DFT results

MgPt₂In (I4/mmm), (001) biaxial strain, ε = +1.5% by r²SCAN → unit-cell parameter a 4.246 Å, length of lattice vector c 7.406 Å, crystal density 13.17 g cm⁻³, average nearest-neighbor distance ⟨d_NN⟩ 2.817 Å, shortest Mg–neighbor distance in the first coordination shell 2.817 Å, longest Mg–neighbour distance in the first coordination sphere 3.002 Å